Calculated properties

Q: What does LDA on r²SCAN+rVV10 geometries give for a vacuum-separated Hf0.5Zr0.5O2 (111) slab containing 5 cation layers and constructed from the monoclinic structure (space group P21/c) (Hf and Zr in alternate planes, with 4 × (O replaced by 2 F) on each face per 49 Å² cell) (remark: not checked against measurements)?
A: The unsigned vacuum potential jump ΔV_vac between opposite faces is 0.00 eV.

Q: What does LDA on r²SCAN+rVV10 geometries give for a vacuum-separated HfO2 (010) slab containing 6 cation planes and constructed from the antipolar orthorhombic structure (space group Pbca) (indexed on a 10.0 × 5.2 × 5.0 Å cell, with 2 HF taken up on each face per 50 Å² cell) (remark: not checked against measurements; sensitive to the arrangement of H)?
A: The unsigned vacuum potential jump ΔV_vac between opposite faces is 0.01 eV.